Calculated properties

RPBE on rescaled r2SCAN geometries gives a C_{i} center in PtAl2 (space group No. 225) (under 1 bar each of CH4 and H2, if no compound forms) (remark: not checked against measurements; a lower, broken-up form of the interstitial isn't counted) a log10 of the carbon solubility (atoms per host atom) at 100 °C of -44.0, a log10 of the carbon solubility (atoms per host atom) at 400 °C of -22.0 and a log10 of the carbon solubility (atoms per host atom) at 800 °C of -11.5.
PBEsol on rescaled r2SCAN geometries gives the C–vacancy complex in Ru (space group No. 194) (vacancies in equilibrium, under 1 bar each of CH4 and H2, if no compound forms) (remark: not checked against measurements) a log10 of the carbon solubility (atoms per host atom) at 100 °C of -55.5, a log10 of the carbon solubility (atoms per host atom) at 400 °C of -28.0 and a log10 of the carbon solubility (atoms per host atom) at 800 °C of -15.1.